Calculated properties

MoN2 [P-6m2] | vdW-DF-cx | calculated direct band gap 1.363 eV
Sr4Pt [P2/m] | r2SCAN meta-GGA | lattice parameter a 7.119 Å | cell length b 4.454 Å | lattice constant c 7.301 Å | crystal density 3.914 g/cm3 | mean nearest-neighbour (NN) spacing 2.974 Å | average distance d$_{avg}$ from Pt to the 6 nearest atoms 2.987 Å
Mg3WN3 [Cmcm] | HSE12s | calculated VBM–CBM gap 0.0 eV
Fr$_2$NbSeI$_5$ [I4mm, #107] | r2SCAN+D3(BJ)-ATM | heat of formation -1.3 eV/atom
Cu2HgSnS4 [I-42m], +1.5% biaxial strain in the (001) plane | r2SCAN meta-GGA | strain-induced change in total energy 2.066 meV per atom | mean in-plane normal stress in the tension-positive convention 1.031 GPa
HfRhNiCu [Pmmm, #47], +0.8% biaxial strain in the (001) plane | PET-OMat-S (machine-learned potential) | strain-induced change in total energy 1.598 meV per atom | mean in-plane normal stress in the tension-positive convention 2.330 GPa
SrScF5 [P-1] | DFT (PBEsol) (remark: doubtful) | hole eff. mass (directional harmonic avg.) 1.557 m_e
Al$_5$N$_2$P$_3$ [R3m, #160] | DFT (PBEsol) | volume per atom 16 Å3/atom
NaScAg2Cl6 [R3] | r2SCAN meta-GGA | volume per atom 24 Å3/atom
HgTe [F-43m], +2% uniaxial strain along [111] | DFT (PBEsol) | strain-induced change in total energy 2.278 meV per atom | uniaxial tensile stress (negative in compression) 1.085 GPa
Ti2CSi [P63/mmc] | optB86b-vdW | volume per atom 13 Å3/atom
MgGa2O4 [R3m] | DD-RSH-CAM | calculated direct band gap 6.106 eV